Pt3GaB (P21/m, monoclinic) by DFT (r2SCAN) → interband imaginary permittivity ε″ at 0.5 eV 51, interband imaginary permittivity ε″ at 0.75 eV 34, interband imaginary permittivity ε″ at 1 eV 30, interband imaginary permittivity ε″ at 1.25 eV 25, interband imaginary permittivity ε″ at 1.5 eV 22, interband imaginary permittivity ε″ at 2 eV 18
C8H18Cl3O5Pr (P-1) by r2SCAN+rVV10 → electron DOS effective mass 15 m_0, 300 K effective density of conduction-band states N_C 1.4e+21 cm^-3, splitting between the lowest and second-lowest conduction bands 0.04 eV, effective mass of holes 6.9 m_0, m*_DOS,h 7.1 m_0, effective DOS N_v (T = 300 K) 4.7e+20 cm^-3